{"compound": "am-InGaZnO4", "system": "In atom (bonded to 6 O; 3.95 Å from the defect) at an O vacancy holding one H (charge -1; as H on metal; the missing O was bonded to 2 Ga and 1 Zn; nearest metals Zn at 1.6 Å, Ga at 1.8 Å, Ga at 1.9 Å, Zn at 3.2 Å and In at 3.3 Å)", "method": "HSE06 on r2SCAN geometries", "remark": "such values missed their lab check, which had only other elements; a learned potential made the glass; it may ionize in a larger cell; metals trap two of the electrons, and in HSE06 such forms are almost never as stable as charge +1", "¹¹⁵In C_Q [MHz]": -227}